GGA-PBEsol predicts that NpB$_2$C (space group R-3m) has a lattice constant a of 6.503 Å, a lattice constant c of 10.48 Å, a density of 10.54 g/cm³ and a mean distance to the nearest neighbour of 1.731 Å. In experiments on NpB2C (R-3m), a = 6.532, c = 10.769 Å (ThB2C type).
SevenNet-0 (machine-learned potential) gives Mg$_2$GeSe$_4$ (space group Fd-3m) a lowest optical phonon at the zone centre (negative if imaginary) of 63.69 cm⁻¹.
DFT-LDA predicts that Y$_2$ZnIn (space group Imm2) (remark: doubtful: it includes the strain energy of another functional's geometry) has an energy relative to the P4/mmm structure of 97.48 meV/atom.
GGA-PBEsol predicts that FeIr$_2$Ge (space group Fm-3m) has a volume of 14 Å³/atom.